Simulation summary

## Mn7SiO12 (I41/acd)
B3LYP results
bulk modulus: 180 GPa

## rutile titanium dioxide
PBE0 results
bulk modulus: 242 GPa
experimental value: bulk modulus 206 GPa (rutile)